First-principles data

ferroelectric orthorhombic HfO2, Ir dopant on a Hf site | HSE | lowest stable charge: -3 e
clean (100)-oriented tungsten surface, one impact of a neutral 8 eV He atom, normally incident, aimed 1.21 Å from one top-layer W atom and 1.58 Å from another, substrate temperature 0 K, depths relative to the highest substrate atom, negative above it | r²SCAN molecular dynamics (remark: one trajectory, not a mean) | depth of the projectile (at 24.3 fs): -0.64 Å | depth of the projectile (at 28.8 fs): -1.14 Å | depth of the projectile (at 32.7 fs): -1.67 Å | depth of the projectile (at 36.3 fs): -2.20 Å | depth of the projectile (at 43.4 fs): -3.28 Å | depth of the projectile (at 47 fs): -3.82 Å
Si(100)-(2×1) with every dimer capped by one OH and one H, the OH groups aligned on one side of the row, C atom (in C2H4O2; bonded to 2 O and C, and to Si of the surface) of reacted acetic acid (inserted into a surface Si-Si bond), areal coverage of 0.85 per square nanometer | r²SCAN+rVV10 (remark: other products may be lower) | shortest bond length C-O: 1.41 Å | longest bond length C-O: 1.42 Å | bond length C-C: 1.52 Å | bond length C-Si (to the surface): 1.95 Å | height above the adsorbate-free surface's top heavy atom: 0.0 Å
the gas-phase insertion PtCl2(CO)2 + SiCl2 → Pt(SiCl3)Cl(CO)2 | r²SCAN-D4//ωB97X-D3(BJ) (remark: the same calculation in ωB97M-V missed its lab check on transition metals' reaction enthalpies) | reaction enthalpy at 298 K: -266.3 kJ/mol